Computed values

## AlIn₅N₂Sb₄ in Pm
PBE+D3 results
density of states within about 0.4 eV of the Fermi level: 0.189 states/eV per atom